Compound; Space group; Case; Theory; Remark; Result
monoclinic copper silver oxide (CuAg2O); C2/m, no. 12; -; BEEF-vdW; -; "density of states within about 0.4 eV of the Fermi energy 0.339 states/eV per atom; E_mix (ref. Ag3O and Cu3O, both P-31m) 8.286 meV atom⁻¹"
Ge5Si9C2; Pmm2; Ga substituting for Ge (next to 1 C), 1 in 20; DFT-r2SCAN; -; density of states within about 0.4 eV of the Fermi energy 0.075 states/eV per atom
monoclinic Sn3WS5Se3; Cm, no. 8; neutral vacancy on the S sublattice (site 3 of 3), supercell of 24 atoms; DFT-r2SCAN; -; density of states within about 0.4 eV of the Fermi energy 0.065 states/eV per atom
orthorhombic VNi intermetallic; Pnma, no. 62; Ta atom occupying a vanadium lattice site (10-fold site), 1 in every 16 substituted; DFT-PBEsol; -; density of states within about 0.4 eV of the Fermi energy 1.020 states/eV per atom
hexagonal zirconium copper antimonide (Zr5CuSb3); P63/mcm, no. 193; -; BEEF-vdW; -; density of states within about 0.4 eV of the Fermi energy 0.625 states/eV per atom
cubic CaLaCo4 intermetallic; F-43m, no. 216; neutral Co antisite on the Ca site, supercell of 24 atoms; DFT-PBEsol; -; "density of states within about 0.4 eV of the Fermi energy 1.401 states/eV per atom; electron spin polarization in an energy window around E_F -62.84 %; total spin moment per cell 17.63 μB; maximum atom-resolved spin moment 1.770 μB"
Mg2VO4; Fd-3m; Au substituting for Mg, 1 in 8; TM; -; "density of states within about 0.4 eV of the Fermi energy 0.274 states/eV per atom; electron spin polarization in an energy window around E_F 97.64 %; total spin moment per cell 3 μB; maximum atom-resolved spin moment 0.748 μB"
monoclinic CaLa5Au6 intermetallic; C2/m, no. 12; neutral Ca interstitial, supercell of 24 atoms; DFT-r2SCAN; -; density of states within about 0.4 eV of the Fermi energy 0.762 states/eV per atom
hexagonal platinum tin silicide (Pt2SnSi2); P63/mmc, no. 194; As atom occupying a Sn lattice site, 1 in every 8 substituted; BLYP; -; density of states within about 0.4 eV of the Fermi energy 0.334 states/eV per atom
tetragonal Ir2Ca2GeSi; P4mm, no. 99; neutral interstitial H, supercell of 24 atoms; TM; -; density of states within about 0.4 eV of the Fermi energy 0.428 states/eV per atom
rhombohedral vanadium tantalum niobium carbide (VTa2NbC4); R3m, no. 160; neutral vacancy on the vanadium sublattice, supercell of 32 atoms; r²SCAN+SOC; -; density of states within about 0.4 eV of the Fermi energy 0.332 states/eV per atom
tetragonal MgIr3 intermetallic; I4/mmm, no. 139; neutral interstitial H, supercell of 32 atoms; AM05; -; density of states within about 0.4 eV of the Fermi energy 0.658 states/eV per atom
tetragonal zirconium palladium antimonide (Zr2PdSb3); P-4m2, no. 115; -; DFT-r2SCAN; -; density of states within about 0.4 eV of the Fermi energy 0.472 states/eV per atom
hexagonal ZrTa2 intermetallic; P63/mmc, no. 194; -; DFT (LDA); -; density of states within about 0.4 eV of the Fermi energy 1.391 states/eV per atom
MoPd4; I4/m; neutral Pd vacancy, 30-atom cell; HSE12s; -; density of states within about 0.4 eV of the Fermi energy 0.600 states/eV per atom
Zr2ZnIn; Fmmm; -; DFT-r2SCAN; -; density of states within about 0.4 eV of the Fermi energy 0.691 states/eV per atom
B2 GaCo; -; -; BEEF-vdW; -; density of states within about 0.4 eV of the Fermi energy 0.618 states/eV per atom
Cu3SbSe4; I-42m; Na substituting for Sb, 1 in 4; DFT-HSE06; doubtful: this method may have relaxed the cell to another structure than the given one; density of states within about 0.4 eV of the Fermi energy 0.145 states/eV per atom
rhombohedral BaPdZn2 intermetallic; R3m, no. 160; Hg atom occupying a Zn lattice site (site 2 of 2), 1 in every 16 substituted; DFT (LDA); -; density of states within about 0.4 eV of the Fermi energy 0.510 states/eV per atom
SrCu; Pnma; neutral Cu vacancy (site 2 of 2), 32-atom cell; DFT-PBEsol; -; density of states within about 0.4 eV of the Fermi energy 0.569 states/eV per atom
1T-HfTe2; P-3m1; Pd substituting for Hf, 1 in 9; r²SCAN+rVV10; -; density of states within about 0.4 eV of the Fermi energy 0.293 states/eV per atom
rhombohedral calcium rhodium phosphide (Ca2Rh3P); R-3m, no. 166; neutral vacancy on the Ca sublattice, supercell of 24 atoms; DFT-PBEsol; -; density of states within about 0.4 eV of the Fermi energy 0.557 states/eV per atom
AgCuZn2; I-4m2; neutral Cu-on-Ag antisite, 36-atom cell; MGGAC; -; density of states within about 0.4 eV of the Fermi energy 0.212 states/eV per atom
AuCu5Sn4Bi2; P3m1; neutral Bi vacancy (next to 6 Cu), 36-atom cell; DFT-HSE06; -; density of states within about 0.4 eV of the Fermi energy 0.324 states/eV per atom
trigonal CaScCu2Ga2 intermetallic; P-3m1, no. 164; neutral vacancy on the Ca sublattice, supercell of 36 atoms; HISS; -; density of states within about 0.4 eV of the Fermi energy 0.379 states/eV per atom
tetragonal Sc2ZrIr9 intermetallic; P4/mmm, no. 123; neutral vacancy on the Ir sublattice (site 1 of 4), supercell of 24 atoms; DFT-r2SCAN; -; density of states within about 0.4 eV of the Fermi energy 0.856 states/eV per atom
rhombohedral Y2Rh3Au intermetallic; R-3m, no. 166; Pd atom occupying an Au lattice site, 1 in every 4 substituted; DFT-r2SCAN; -; density of states within about 0.4 eV of the Fermi energy 0.731 states/eV per atom
Y2RhCoC; P4/mmm; neutral Rh-on-Co antisite, 30-atom cell; DFT-PBEsol; -; density of states within about 0.4 eV of the Fermi energy 0.618 states/eV per atom
monoclinic copper; C2/m, no. 12; substitutional Pd (site 1 of 2), 1 in every 27 substituted; WC; -; density of states within about 0.4 eV of the Fermi energy 0.266 states/eV per atom
A15 IrTi3; Pm-3n, no. 223; Zr atom occupying an Ir lattice site, 1 in every 8 substituted; r²SCAN+D3(BJ)+SOC; -; density of states within about 0.4 eV of the Fermi energy 1.220 states/eV per atom
orthorhombic yttrium cobalt gold carbide (Y2CoAuC); Cmmm, no. 65; -; DFT-PBEsol; -; density of states within about 0.4 eV of the Fermi energy 0.470 states/eV per atom
orthorhombic La2Rh4AgSn3 intermetallic; C222, no. 21; Sb atom occupying a Sn lattice site (8-fold site), 1 in every 9 substituted; rev-vdW-DF2; -; density of states within about 0.4 eV of the Fermi energy 0.610 states/eV per atom